Computed values

Formula, Case, Functional, Remark, Result
perovskite BaTiO3 with 2 Ca for Ba and 2 Hf for Ti in 8 formula units, "one quasi-random cell, stress-free, space group Cm, pseudocubic axes a ≤ b ≤ c", PBEsol on r²SCAN+rVV10 geometries, not checked against measurements, mean Born effective charge of O along a -2.98 e; mean Born effective charge of O along b -2.98 e; mean Born effective charge of O along c -2.72 e
perovskite-phase NaTaO3, "(111) film, -2% epitaxial strain, P21/c structure, pseudocubic cell with a ≤ b ≤ c", PBEsol on r²SCAN+rVV10 geometries, not checked against measurements, mean Born effective charge of O along a -3.11 e; mean Born effective charge of O along b -3.10 e; mean Born effective charge of O along c -3.10 e
Sr4Ti3O10 (Ruddlesden-Popper), "(001) film clamped to the lattice of LaNiO3, space group Cmce, the ideal Ruddlesden-Popper cell's axes a ≤ b", PBEsol on r²SCAN+rVV10 geometries, not checked against measurements; the Ruddlesden-Popper cell can't hold tilts that may lower it, mean Born effective charge of O along a -3.18 e; mean Born effective charge of O along b -3.18 e; mean Born effective charge of O along c -2.83 e
perovskite-phase PbTiO3, "(111)-oriented film under -2% biaxial strain, space group P1, pseudocubic axes with a ≤ b ≤ c", PBEsol on r²SCAN+rVV10 geometries, not checked against measurements; functionals give different space groups; one mode may be slightly unstable, mean Born effective charge of O along a -3.36 e; mean Born effective charge of O along b -3.34 e; mean Born effective charge of O along c -3.18 e
Mg-doped rock-salt BaO (2 Mg replacing Ba in 16 formula units), "single SQS, zero stress, space group Cm, pseudocubic a ≤ b ≤ c", PBEsol on r²SCAN+rVV10 geometries, not checked against measurements, mean Born effective charge of O along a -2.59 e; mean Born effective charge of O along b -2.59 e; mean Born effective charge of O along c -2.59 e
perovskite BaTiO3 with 1 Mg for Ti and 1 W for Ti in 8 formula units, "lowest arrangement found, stress-free, space group Cm, pseudocubic axes a ≤ b ≤ c", PBEsol on r²SCAN+rVV10 geometries, not checked against measurements, mean Born effective charge of O along a -2.93 e; mean Born effective charge of O along b -2.93 e; mean Born effective charge of O along c -2.82 e
"H-doped perovskite BaZrO3 (2 interstitial H, 1 Ba-site vacancy in 8 formula units)", "lowest-energy arrangement found, fully relaxed cell, space group Pmm2, pseudocubic a ≤ b ≤ c", PBEsol on r²SCAN+rVV10 geometries, not checked against measurements, mean Born effective charge of O along a -2.86 e; mean Born effective charge of O along b -2.87 e; mean Born effective charge of O along c -2.69 e; mean Born effective charge of H along a 0.36 e; mean Born effective charge of H along b 0.32 e; mean Born effective charge of H along c 0.50 e
perovskite (BaTiO3)_8 containing 4 Ba-site Y and 4 Ti-site Al, "SQS, no configurational averaging, zero stress, space group: P1, pseudocubic axes: a ≤ b ≤ c", PBEsol on r²SCAN+rVV10 geometries, not checked against measurements, mean Born effective charge of O along a -2.73 e; mean Born effective charge of O along b -2.74 e; mean Born effective charge of O along c -2.61 e